Computed values

Rb$_2$CaCl$_2$I$_2$ in I4/mmm / DFT-r2SCAN / V/N: 38.5 A^3/atom
C$_{16}$H$_{10}$ZnN$_4$S$_4$ in C2, ε$_{biax}$ = +1% in the (010) plane / r2SCAN+D3(BJ)-ATM / harmonic average of the effective mass of holes over crystal directions: 4.286 mₑ / strain energy: 0.083 meV atom⁻¹ / mean in-plane stress σ$_∥$ (positive = tensile): 0.122 GPa
Al$_4$B$_2$As$_5$Sb in P3m1, using the Ga$_4$B$_2$As$_5$Sb cell parameters / DFT-PBEsol / compression modulus: 81 GPa
Fe$_3$GaSn$_2$ intermetallic in P6/mmm / MACE-MPA-0 (machine-learned potential) (remark: not the ground state) / G$_{VRH}$: 55.90 GPa / Hill-averaged Young's modulus: 142.7 GPa / elastic constant C$_{11}$: 183.1 GPa / elastic constant C$_{12}$: 85.82 GPa / elastic constant C$_{13}$: 47.02 GPa / elastic constant C$_{33}$: 232.0 GPa
strontium scandium sulfide SrScS$_2$ in R$\bar{3}$m, using the CaScS$_2$ cell parameters / HSE12s / D(E) averaged from about 0.2 eV below to about 0.2 eV above E$_F$: 0.323 states/eV per atom / mean Fermi speed: 6.643 10⁵ m/s / G$_{VRH}$: 62.82 GPa / Hill-averaged Young's modulus: 158.5 GPa / elastic constant C$_{11}$: 183.5 GPa / elastic constant C$_{12}$: 56.75 GPa
Nb$_3$TeS$_5$ in P31m, using the Zr$_3$TeS$_5$ cell parameters / r2SCAN+D3(BJ) / mean NN distance: 2.485 Å / mean Nb-site bond distance (CN = 6): 2.593 Å
SrPdIn intermetallic in Pnma / DFT-PBEsol / compression modulus: 61 GPa
Ru$_3$Cu$_4$Co intermetallic in Amm2 / SevenNet-l3i5 (machine-learned potential) / V/N: 12.8 A^3/atom
MgAuCl3 in R-3 / MGGAC / calculated minimum direct band gap: 3.216 eV
Mg$_2$TiGeO$_6$ in C2/m, using the Mg$_2$SnGeO$_6$ cell parameters / DFT-HSE06 / mean NN distance: 1.961 Å / mean Ti-site bond distance (CN = 6): 1.982 Å
Cd6S2SeTe3 in Cm, -2% biaxial strain in the (001) plane / mTASK / harmonic average of the effective mass of holes over crystal directions: 0.340 mₑ
Cs$_2$NaInClF$_5$ in I4mm / PET-OMat-S+D3(BJ) (machine-learned potential) / V/N: 20.3 A^3/atom